First-principles data

[HSE06] Rb2KCrCl6 in Fm-3m: Δn at 193 nm (HSE06 bands) = 0.015, refractive index n at 193 nm from the HSE06 band structure = 2.13
[HSE06] MnSn(BO3)2 in R-3: Δn at 193 nm (HSE06 bands) = 0.163, refractive index n at 193 nm from the HSE06 band structure = 1.99
[HSE06] Ruddlesden-Popper Sr2TiO4 in I4/mmm: Δn at 193 nm (HSE06 bands) = 0.018, refractive index n at 193 nm from the HSE06 band structure = 2.17
[HSE06] spinel MnCr2O4: Δn at 193 nm (HSE06 bands) = 0.000, refractive index n at 193 nm from the HSE06 band structure = 2.36
[HSE06] ErCu3S3 in R-3: Δn at 193 nm (HSE06 bands) = 0.030, refractive index n at 193 nm from the HSE06 band structure = 2.17
[HSE06] Rb3MnF7 in P4/mbm: Δn at 193 nm (HSE06 bands) = 0.038, refractive index n at 193 nm from the HSE06 band structure = 1.95
[HSE06] MgCrO4 in Cmcm: Δn at 193 nm (HSE06 bands) = 0.222, refractive index n at 193 nm from the HSE06 band structure = 2.24
[HSE06] Ba2AmTiO6 in P4/mmm: Δn at 193 nm (HSE06 bands) = 0.312, refractive index n at 193 nm from the HSE06 band structure = 2.17
[HSE06] K2NaMoF6 in Fm-3m: Δn at 193 nm (HSE06 bands) = 0.000, refractive index n at 193 nm from the HSE06 band structure = 1.55
[HSE06] CsLiCrO4 in P21/c: Δn at 193 nm (HSE06 bands) = 0.106, refractive index n at 193 nm from the HSE06 band structure = 2.13
[HSE06] Rb2NaMnF6 in I4/mmm: Δn at 193 nm (HSE06 bands) = 0.101, refractive index n at 193 nm from the HSE06 band structure = 1.60
[HSE06] Ba2ThTiO6 in P4/mmm: Δn at 193 nm (HSE06 bands) = 0.070, refractive index n at 193 nm from the HSE06 band structure = 2.13
[HSE06] Rb2NaCrCl6 in Fm-3m: Δn at 193 nm (HSE06 bands) = 0.029, refractive index n at 193 nm from the HSE06 band structure = 1.94
[HSE06] RbNaCrO4 in P31c: Δn at 193 nm (HSE06 bands) = 0.017, refractive index n at 193 nm from the HSE06 band structure = 2.02
[HSE06] Sr2AmZrO6 in P4/mmm: Δn at 193 nm (HSE06 bands) = 0.090, refractive index n at 193 nm from the HSE06 band structure = 2.42
[HSE06] PbTi2O6 in P-31m: Δn at 193 nm (HSE06 bands) = 0.081, refractive index n at 193 nm from the HSE06 band structure = 1.81
[HSE06] RbGdS4 in P4/nbm: Δn at 193 nm (HSE06 bands) = 0.193, refractive index n at 193 nm from the HSE06 band structure = 2.27